Calculated properties

1. O-vacancy defect in an a-Ga-Zn-O film composition of Ga:Zn = 1:2 (atomic), model 6 (156 atoms/cell): r²SCAN + transition-state theory (remark: a learned potential made the glass; not checked against measurements) activation energy of the defect's diffusivity (charge +2, 100 to 400 °C) 1.12 eV, log10 of the diffusivity's Arrhenius prefactor in cm²/s (charge +2, 100 to 400 °C) -1.2